Compound; Symmetry; Method; Result; measured
Hg2Ge2O5; C2; r²SCAN; "mass density 6.66 g/cm3; formation energy ΔEcp relative to the most competing phases 56 meV/atom; cohesive energy 3.80 eV per atom"; -
KAuSe; Pmma; r²SCAN+rVV10; "mass density 5.66 g/cm3; formation energy ΔEcp relative to the most competing phases 30 meV/atom; cohesive energy 3.25 eV per atom"; -
Rb2PdI6; C2/m; r²SCAN+rVV10; "mass density 4.48 g/cm3; cohesive energy 2.39 eV per atom"; -
ZnGa2Te4; I-42m; r²SCAN; "mass density 5.54 g/cm3; formation energy ΔEcp relative to the most competing phases 8 meV/atom; cohesive energy 2.78 eV per atom"; ZnGa2Te4 (defect chalcopyrite (uncertain)): density = 5.67 g/cm³
VO2F; Cc; r²SCAN; "mass density 3.44 g/cm3; cohesive energy 5.45 eV per atom"; -
Ti3TaC2N2; R-3m; r²SCAN+rVV10; "mass density 7.80 g/cm3; formation energy ΔEcp relative to the most competing phases 20 meV/atom; cohesive energy 7.48 eV per atom; DOS at the Fermi level 0.35 per eV per atom"; -
HfTiH3; R3m; r²SCAN; "mass density 8.19 g/cm3; cohesive energy 4.09 eV per atom; DOS at the Fermi level 0.385 per eV per atom"; -
Ba2BiVO6; Cmc2_1; GGA-PBEsol; mass density 5.71 g/cm3; -
TlGeClF2; P2_1/m; r²SCAN+rVV10; "mass density 5.35 g/cm3; formation energy ΔEcp relative to the most competing phases 48 meV/atom; cohesive energy 3.70 eV per atom"; -
Ti3P2H2; R-3m; r²SCAN; "mass density 4.11 g/cm3; formation energy ΔEcp relative to the most competing phases 53 meV/atom; cohesive energy 4.57 eV per atom; DOS at the Fermi level 0.63 per eV per atom"; -
CsLaCdTe3; Cmcm; r²SCAN; "mass density 5.17 g/cm3; formation energy ΔEcp relative to the most competing phases -21 meV/atom; cohesive energy 3.47 eV per atom"; density = 5.404 g/cm³ (orthorhombic, calculated from X-ray cell)
ThCuPO; P4/nmm; HSE; mass density 9.07 g/cm3; -
Pb4MgIn2O8; P-1; r²SCAN; "mass density 8.09 g/cm3; formation energy ΔEcp relative to the most competing phases 141 meV/atom; cohesive energy 4.24 eV per atom"; -
La2Rh3; Cmce; r²SCAN; "mass density 9.16 g/cm3; formation energy ΔEcp relative to the most competing phases 79 meV/atom; cohesive energy 5.52 eV per atom; DOS at the Fermi level 0.90 per eV per atom"; -
Lu2O(CO3)2; P42/m; r²SCAN; "mass density 5.06 g/cm3; formation energy ΔEcp relative to the most competing phases 76 meV/atom; cohesive energy 6.51 eV per atom"; -
BaCdSbH; P3m1; r²SCAN; "mass density 5.93 g/cm3; formation energy ΔEcp relative to the most competing phases -82 meV/atom; cohesive energy 2.76 eV per atom"; -
SrHf2N3; P-3m1; r²SCAN; "mass density 10.15 g/cm3; formation energy ΔEcp relative to the most competing phases -6 meV/atom; cohesive energy 6.54 eV per atom; DOS at the Fermi level 0.20 per eV per atom"; -
LiSr2Sn3; Pmmn; GGA-PBE; "mass density 4.91 g/cm3; formation energy ΔEcp relative to the most competing phases 2 meV/atom; cohesive energy 2.96 eV per atom; DOS at the Fermi level 0.34 per eV per atom"; -
Pd7Ga3; C2/m; r²SCAN; "mass density 10.82 g/cm3; formation energy ΔEcp relative to the most competing phases 44 meV/atom; cohesive energy 4.27 eV per atom; DOS at the Fermi level 0.31 per eV per atom"; -
YIr3B2; P6/mmm; r²SCAN; "mass density 14.23 g/cm3; formation energy ΔEcp relative to the most competing phases 13 meV/atom; cohesive energy 7.07 eV per atom; DOS at the Fermi level 0.28 per eV per atom"; -
LiVWO6; Cm; r²SCAN+rVV10; "mass density 5.47 g/cm3; formation energy ΔEcp relative to the most competing phases 22 meV/atom; cohesive energy 5.99 eV per atom"; -
HfBe5; P6/mmm; r²SCAN; "mass density 6.11 g/cm3; formation energy ΔEcp relative to the most competing phases -19 meV/atom; cohesive energy 4.48 eV per atom; DOS at the Fermi level 0.25 per eV per atom"; density = 6.006 g/cm³ (X-ray density)
PtB; P-3m1; GGA-PBEsol; "mass density 14.99 g/cm3; DOS at the Fermi level 0.09 per eV per atom"; PtB (P63/mmc): density = 17.253 g/cm³ (X-ray)
Mo4Ni3Al5B4; I-4m2; r²SCAN; "mass density 6.68 g/cm3; formation energy ΔEcp relative to the most competing phases 47 meV/atom; cohesive energy 5.48 eV per atom; DOS at the Fermi level 0.35 per eV per atom"; -